Formula	Space group	Case	Method	Remark	Result
monoclinic GaAl7N8	Cm	silicon in an interstitial position (Si_i), ordered alloy	r2SCAN with HSE06 band edges	a lower state may be missing	highest thermodynamically stable charge state 4 e; lower end of the stable charge-state range -2 e
rutile TiO2	P42/mnm	interstitial Pt	r2SCAN with HSE06 band edges	a further charge may be stable; a lower state may be missing	highest thermodynamically stable charge state 4 e; lower end of the stable charge-state range 2 e
4H-carborundum	P63mc	platinum in an interstitial position (Pt_i)	HSE06	a lower state may be missing; a further charge may be stable; this method missed its lab check	highest thermodynamically stable charge state 2 e; lower end of the stable charge-state range 0.00 e
β-trisilicon tetranitride	P63/m	selenium-for-nitrogen substitution (Se_N), Wyckoff position 2c, coordinated by 3 Si at an average distance of 1.73 Å	r2SCAN with HSE06 band edges	a further charge may be stable; this method missed its lab check	highest thermodynamically stable charge state 2 e; lower end of the stable charge-state range -1 e
monoclinic InAl7N8	Cm	molybdenum-for-aluminum substitution (Mo_Al), ordered alloy, Wyckoff position 4b, coordinated by 4 N at an average distance of 1.90 Å	HSE06	-	highest thermodynamically stable charge state 3 e; lower end of the stable charge-state range -1 e
cuprite (dicopper oxide)	-	indium-for-copper substitution (In_Cu)	HSE06	a further charge may be stable	highest thermodynamically stable charge state 1 e; lower end of the stable charge-state range 0.00 e
tetragonal rutile tin(IV) oxide	-	nitrogen in an interstitial position (N_i)	HSE06	a lower state may be missing; a further charge may be stable; this method missed its lab check	highest thermodynamically stable charge state 3 e; lower end of the stable charge-state range 0.00 e
wurtzite GaN	P63mc	H on N's site	r2SCAN with HSE06 band edges	-	highest thermodynamically stable charge state 2 e; lower end of the stable charge-state range 0.00 e
ferroelectric LiTaO3	R3c	In on Ta's site	HSE06	-	highest thermodynamically stable charge state 4 e; lower end of the stable charge-state range -2 e
rhombohedral barium titanium oxide	-	aluminum-for-titanium substitution (Al_Ti)	HSE06	not checked against measurements	highest thermodynamically stable charge state 1 e; lower end of the stable charge-state range -1 e
indium monoarsenide (InAs)	-	titanium-for-indium substitution (Ti_In)	HSE06	this method missed its lab check	highest thermodynamically stable charge state 1 e; lower end of the stable charge-state range 0.00 e
monoclinic YAl3N4	Cm	carbon in an interstitial position (C_i), ordered alloy	DD-RSH-CAM	a lower state may be missing; this method missed its lab check	highest thermodynamically stable charge state 4 e; lower end of the stable charge-state range -2 e
CuAu-ordered GaAlAs2	-	phosphorus-for-aluminum substitution (P_Al), ordered alloy	HSE06	-	highest thermodynamically stable charge state 2 e; lower end of the stable charge-state range 0.00 e
zinc-blende AlAs	F-43m	C on Al's site	r2SCAN with HSE06 band edges	this method missed its lab check	highest thermodynamically stable charge state 1 e; lower end of the stable charge-state range -1 e
wurtzite cadmium(II) selenide	-	nickel in an interstitial position (Ni_i)	DD-RSH-CAM	a lower state may be missing; a further charge may be stable; this method missed its lab check	highest thermodynamically stable charge state 2 e; lower end of the stable charge-state range 0.00 e
beta-MoSi2	P6222	B on Si's site	DD-RSH-CAM	this method missed its lab check	highest thermodynamically stable charge state 0.00 e; lower end of the stable charge-state range -1 e
anosovite-type tritantalum pentanitride	-	oxygen in an interstitial position (O_i)	DD-RSH-CAM	a further charge may be stable; a lower state may be missing; this method missed its lab check	highest thermodynamically stable charge state 0.00 e; lower end of the stable charge-state range -2 e
zinc-blende boron monophosphide	F-43m	iron in an interstitial position (Fe_i)	r2SCAN with HSE06 band edges	a lower state may be missing	highest thermodynamically stable charge state 1 e; lower end of the stable charge-state range 0.00 e
zinc-blende cadmium(II) sulfide	-	indium-for-cadmium substitution (In_Cd)	DD-RSH-CAM	a further charge may be stable; this method missed its lab check	highest thermodynamically stable charge state 1 e; lower end of the stable charge-state range 0.00 e
2H-MoSe2	P63/mmc	As on Mo's site	DD-RSH-CAM	a charge may not be stable; a further charge may be stable; this method missed its lab check	highest thermodynamically stable charge state 1 e; lower end of the stable charge-state range -1 e
rutile germanium oxide	-	bromine-for-oxygen substitution (Br_O)	HSE06	a further charge may be stable; this method missed its lab check	highest thermodynamically stable charge state 1 e; lower end of the stable charge-state range 0.00 e
cubic scandium(III) oxide	-	aluminum-for-scandium substitution (Al_Sc), substitutional site 8a, coordination number 6 with O ligands, mean bond length at the site 2.12 Å	HSE06	the carriers may be the host's own; a charge may not be stable	highest thermodynamically stable charge state 2 e
2H-tungsten(IV) selenide	P63/mmc	magnesium-for-tungsten substitution (Mg_W)	HSE06	-	highest thermodynamically stable charge state 0.00 e; lower end of the stable charge-state range -2 e
corundum-type gallia	-	gold-for-gallium substitution (Au_Ga)	HSE06	-	highest thermodynamically stable charge state 2 e; lower end of the stable charge-state range -2 e
B4C	Cm	O on C's site, on the 2a site with 4 B neighbours at a mean 1.56 Å	HSE06	-	highest thermodynamically stable charge state 2 e; lower end of the stable charge-state range 0.00 e
zinc monoselenide (ZnSe)	-	magnesium in an interstitial position (Mg_i)	DD-RSH-CAM	a further charge may be stable; a lower state may be missing; this method missed its lab check	highest thermodynamically stable charge state 2 e; lower end of the stable charge-state range 0.00 e
zircon-type hafnium(IV) silicate	-	boron-for-silicon substitution (B_Si)	r2SCAN with HSE06 band edges	this method missed its lab check	highest thermodynamically stable charge state 1 e; lower end of the stable charge-state range -1 e
bixbyite indium sesquioxide	Ia-3	zinc-for-indium substitution (Zn_In), Wyckoff 24d, CN = 6 (O), d_avg = 2.19 Å	DD-RSH-CAM	a further charge may be stable; this method missed its lab check	highest thermodynamically stable charge state 2 e; lower end of the stable charge-state range -1 e
wurtzite ZnO	P63mc	Au on Zn's site	r2SCAN with HSE06 band edges	this method missed its lab check	highest thermodynamically stable charge state 1 e; lower end of the stable charge-state range -1 e
As on Se's site in free-standing monolayer 1T-PtSe2	-	-	HSE06	a charge is only barely stable	q_max (stable charge states) 1 e; lowest accessible stable charge state q -1 e
free-standing phosphorene monolayer with Ge at one P site	-	-	HSE06	-	q_max (stable charge states) 0.00 e; lowest accessible stable charge state q -1 e
germanium (Ge)	-	tantalum substitutional (Ta_Ge)	DD-RSH-CAM	a further charge may be stable; this method missed its lab check	highest thermodynamically stable charge state 1 e; lower end of the stable charge-state range -1 e